DFT results

PdIn2F6 (space group Fm-3m) by r²SCAN (remark: without LO-TO splitting) -> highest phonon wavenumber at q = 0 (without LO–TO splitting) 586 1/cm